Calculated properties

- reaction LuOF(g) + e⁻ → LuF⁺(g) + O(g) + 2e⁻: ωB97M-V//ωB97X-D3(BJ) (remark: not checked against measurements) thermochemical threshold at 0 K 12.23 eV
- gas-phase dissociative electron attachment e⁻ + butyrolactone → C4H5O2⁻ (SMILES O=C1[CH]CCO1) + H, parent molecule: γ-butyrolactone: r²SCAN-D4//ωB97X-D3(BJ) (remark: not checked against measurements) thermochemical threshold at 0 K 2.29 eV
- electron-attachment-induced cleavage of vapor-phase SbH2I into neutral SbH2 and the atomic iodine anion: r²SCAN-D4//ωB97X-D3(BJ) (remark: not checked against measurements) thermochemical threshold at 0 K -0.92 eV
- gas-phase dissociative electron attachment e⁻ + AlCl3(SMe2) → AlCl3⁻ + Me2S: ωB97M-V//ωB97X-D3(BJ) (remark: not checked against measurements) thermochemical threshold at 0 K 0.01 eV